First-principles data

[DFT-LDA] ordered Sc0.5Ga0.5N (P3m1): conduction-band effective mass = 0.21 m_e
[GGA-PBEsol] Hf3SnO8 (P4/mmm): conduction-band effective mass = 0.36 m_e
[DFT-LDA] ordered InSe0.875S0.125 (Pm) (remark: doubtful: the gap is so narrow that the bands may be inverted): conduction-band effective mass = 0.06 m_e
[GGA-PBE] LiSbO3 (R-3), -4.5% biaxial strain in the (11-20) plane, other dimensions held: conduction-band effective mass = 0.44 m_e
[GGA-PBE] GaPSe4 (I-4), -3.6% biaxial strain in the (001) plane, other dimensions held: conduction-band effective mass = 0.64 m_e
[DFT-LDA] Al3As2Sb (P3m1), +1.5% biaxial strain in the (10-10) plane: conduction-band effective mass = 0.10 m_e
[DFT-LDA] ZrMoO5 (I4mm), at 8 GPa: conduction-band effective mass = 0.38 m_e
[TASK] InGaAlP3 (P3m1), -2% biaxial strain in the (0001) plane: conduction-band effective mass = 0.37 m_e
[revPBE] Sr3HfSnO7 (I4mm), +2.25% biaxial strain in the (001) plane: conduction-band effective mass = 0.48 m_e
[DFT-LDA] MgCd2Zn3Se6 (P31m), +2.4% uniaxial strain along [1-100]: conduction-band effective mass = 0.09 m_e
[r2SCAN meta-GGA] SnGeSi2O8 (Imm2), at 5 GPa: conduction-band effective mass = 0.34 m_e
[GGA-PBEsol] SnSi2O6 (C222): conduction-band effective mass = 0.62 m_e
[GGA-PBEsol] CdHg2Te3 (C2), +1.5% uniaxial strain along [100], other dimensions held: conduction-band effective mass = 0.38 m_e
[rev-vdW-DF2] HfO2 (P42/nmc), +4.5% biaxial strain in the (001) plane: conduction-band effective mass = 0.72 m_e
[GGA-PBE] KTlCl2 (P-3m1), on the lattice of KTlBr2: conduction-band effective mass = 0.48 m_e
[r2SCAN+D3(BJ)] CsAu3SbCl (P3m1) (remark: doubtful: it relaxed to a cell whose proportions differ from the given one's by over 8%): conduction-band effective mass = 0.19 m_e
[DFT-LDA] HfZrSn2S8 (P3m1), +1.6% biaxial strain in the (0001) plane, other dimensions held: conduction-band effective mass = 0.60 m_e
[PW91] ordered SrZr0.5Hf0.5O3 (P4/mcc): conduction-band effective mass = 0.68 m_e
[rev-vdW-DF2] InI (Cmcm), +0.8% uniaxial strain along [010]: conduction-band effective mass = 0.23 m_e
[LAK] ordered Ge0.75Si0.25O2 (C2/m): conduction-band effective mass = 0.31 m_e
[GGA-PBE] W2MoO9 (Cmmm) (remark: doubtful): conduction-band effective mass = 0.23 m_e
[GGA-PBE] GaAl3As4 (Cm), +4.5% shear strain between [001] and [010]: conduction-band effective mass = 0.13 m_e
[PBE+D4] LaLuAl2O6 (I-42m), -1% biaxial strain in the (001) plane: conduction-band effective mass = 0.65 m_e
[r2SCAN+D3(BJ)] CaMg2Bi2 (P-3m1), +3% uniaxial strain along [0001], other dimensions held: conduction-band effective mass = 0.07 m_e
[GGA-PBE] Tl2CuInCl6 (P-3m1): conduction-band effective mass = 0.74 m_e
[GGA-PBE] Cd3AlGaSnO8 (Cm), -2% biaxial strain in the (010) plane: conduction-band effective mass = 0.19 m_e
[DFT-LDA] Al2TeSe (R3m) (remark: doubtful): conduction-band effective mass = 0.39 m_e
[GLLB-SC] NaAsF6 (Fm-3m): conduction-band effective mass = 1.45 m_e
[r2SCAN meta-GGA] ordered AlSb0.25As0.75 (P-43m): conduction-band effective mass = 0.20 m_e
[GGA-PBE] BaPbHf2O6 (P4/mmm): conduction-band effective mass = 0.82 m_e
[GGA-PBEsol] GeSi2 (P-3m1): conduction-band effective mass = 0.27 m_e
[PBEsol+U] Pb2SnTiO6 (R3m): conduction-band effective mass = 0.36 m_e